DFT results

Within BSE on r2SCAN, monoclinic NaSbS2 (space group C2/c) is found to have a X-ray linear dichroism (XLD) at the sulfur K edge of 0.15 Mb and a BSE core-exciton binding energy of the first S K-edge peak of 0.0 eV.